DFT results

## low-density a-InGaZnO4 containing one V_O, ρ = 5.24 g cm⁻³, sample mean, E_F at the conduction-band edge, referenced to ½O2
DD-PBE0 results
remark: a learned potential made the glass; not checked against measurements
formation energy at the most stable site (charge +2): 3.43 eV
formation energy at the most stable site (charge 0): 2.45 eV